Simulation summary

r²SCAN predicts that a neutral vacancy on the Ti sublattice (site 2 of 2) in GaTi₆Si (P6̄m2) (24-atom host supercell) has a D(E) averaged from about 0.4 eV below to about 0.4 eV above E_F of 0.970 states/eV per atom.
HSE gives Ba incorporated on the Cs sublattice (8-fold site) in MnCs₃H₅ (I4/mcm) (1 in every 12 substituted) a theoretical width of the largest electronic gap close to E_F of 2.772 eV, a theoretical energy of the lowest unoccupied state relative to the highest occupied state of 0.527 eV, a net spin magnetisation per cell of 19 Bohr magnetons and a highest spin moment of any atom of 3.844 Bohr magnetons.
r²SCAN predicts that the (110) surface of SrAu2Ge2 (P4/nmm) (4.4 Å film) has an E_vac − E_F of 3.3 eV.
r²SCAN predicts that a (112̄0) slab of Y₂PTe (R3̄m) (slab thickness = 6.1 Å) (remark: doubtful) has a D(E) averaged from about 0.2 eV below to about 0.2 eV above E_F of 0.372 states/eV per atom.
HSE predicts that Pb substituting for Ba in Ba2Sc2O5 (Pbam) (1 in 8) (remark: doubtful: it includes the strain energy of another functional's geometry) has a ΔE_sub of 4.0 eV.
r²SCAN gives a (001) slab of Fe₅Cr₂ (I4/mmm) (slab thickness = 9.6 Å) a theoretical energy band gap of 0.0 eV.
LDA gives a neutral vacancy on the As sublattice (site 2 of 3) in Al₅GaPAs₅ (R3) (vs. pure elements, 24 atoms/cell) (remark: doubtful: it includes the strain energy of another functional's geometry) a formation enthalpy of 3.8 eV.
HSE predicts that ZnMg₄Se₅ (I4̄m2) has a heat of formation of -1.3 eV per atom.